Calculated properties

r²SCAN+rVV10 predicts that PtS2Se4Sn2 (#156) has an electron band mass of 0.39 m_0.